Computed values

1. gaseous Hf(NMe2)3(OSiH3)⁻, doublet, anion of: tris(dimethylamido)(siloxo)hafnium: ωB97X-D3(BJ) (remark: the ion is at best metastable) largest N-Hf-O angle 166 degrees